- hexagonal InHf2N [#194]: r²SCAN volume 16.7 Å³/atom
- BaPtGe1.5Si1.5 [#107], random solid solution: r²SCAN volume 20.7 Å³/atom
- BeNH [P4/nmm]: r²SCAN+rVV10 volume 7.1 Å³/atom
- Sr2V0.5Ti0.5O4 [#139], random solid solution: r²SCAN+U volume 13.5 Å³/atom
- CuAl0.733Rh0.267O2 [#166], random solid solution: r²SCAN volume 10.3 Å³/atom
- monoclinic PtNiCa2O6 [#12]: r²SCAN volume 10.9 Å³/atom
- AgIn(Se0.375S0.625)2 [#122], random solid solution: r²SCAN+rVV10 volume 25.4 Å³/atom
- Sr2V0.5Sn0.5O4 [#139], random solid solution: r²SCAN+U volume 14.1 Å³/atom
- LaMn7O12 [Im-3]: r²SCAN volume 10.4 Å³/atom
- MgZnTe (48.9% Mg) [#216], random solid solution: r²SCAN+rVV10 volume 30.6 Å³/atom
- Ni1.5Ag1.5Pt [#221], random solid solution: r²SCAN volume 14.4 Å³/atom
- Sn0.952W0.048S2 [#164], random solid solution: r²SCAN+rVV10 volume 23.0 Å³/atom